Q: What does r2SCAN give for rhombohedral Bi1 Cl6 In1 Li2 (space group R-3)?
A: The electron band mass is 0.83 mₑ.

Task: estimate the LDA result for trigonal K1 S1 Tl1 (space group P3m1).
Answer: average volume per atom 28.8 A^3/atom

Task: estimate the revTPSS result for monoclinic Se2 Te2 V1 Zr1 (space group P2/m) (in the ZrHfSe2Te2 lattice).
Answer: mean density of states in a window of roughly ±0.2 eV centred on EF 0.483 states/eV per atom, spin polarization ratio near the Fermi energy 66.34 % and maximum local spin moment 1.509 Bohr magnetons

Task: estimate the SevenNet-0 (machine-learned potential) result for RuP4 (space group C2221).
Answer: lowest q = 0 optical phonon frequency ν_opt (minus sign if imaginary) 85.51 cm-1

Task: estimate the vdW-DF-cx result for tetragonal Ga1 Sc1 Y1 (space group P4/nmm).
Answer: calculated E_gap 0.00 eV

Task: estimate the r2SCAN result for cubic F6 Fe1 Nb1 (space group Fm-3m).
Answer: lattice parameter along the a axis 7.995 Å, volumetric mass density 3.415 g/cm^3 and mean nearest-neighbour (NN) spacing 1.990 Å

Task: estimate the PBEsol result for tetragonal Mg2 Sr1 Zn2 (space group I4/mmm).
Answer: bulk resistivity at room temperature 10.3 μΩ·cm

Q: What does PBEsol give for monoclinic La1 O2 (space group C2/m)?
A: The total energy with respect to the Immm structure is -76.28 meV per atom.

Task: estimate the PET-OMAD-S (machine-learned potential) result for tetragonal Ru2 V1 Zn1 (space group P4/mmm) (external pressure of 12 GPa) (remark: without LO-TO splitting).
Answer: maximum zone-center phonon frequency (no LO-TO splitting) 303 cm-1

Q: What does WC give for hexagonal Fe3 Pb1 Sn2 (space group P6/mmm) (remark: not the ground state)?
A: The magnetic moment per atom is 1.06 μB per atom.

Task: estimate the r2SCAN result for cubic Ga1 Hf1 Rh1 Ru1 (space group F-43m) ((001)-plane biaxial strain: +3%).
Answer: average volume per atom 15.7 A^3/atom

Task: estimate the optB88-vdW result for monoclinic Ge1 In1 Sb1 (space group Cm) (in the InGeBi lattice).
Answer: mean density of states in a window of roughly ±0.2 eV centred on EF 0.576 states/eV per atom and mean carrier speed at the Fermi energy 8.569 10⁵ m/s